DFT results

rubidium cerium selenide RbCeSe2 (space group #166), (11-20) face, 4.3 Å film by r2SCAN (remark: doubtful: the cell isn't fully relaxed) → CBM depth below vacuum 2.57 eV
thallium copper hafnium sulfide Tl2Cu2HfS4 (space group #12), (010) face, 5.6 Å film by r2SCAN → CBM depth below vacuum 3.33 eV
indium bismuth selenide InBiSe2 (space group #160), (11-20) face, 6.3 Å film by r2SCAN → CBM depth below vacuum 3.85 eV
silver thallium oxide AgTlO2 (space group #166), (11-20) face, 6.9 Å film by MGGAC → CBM depth below vacuum 4.98 eV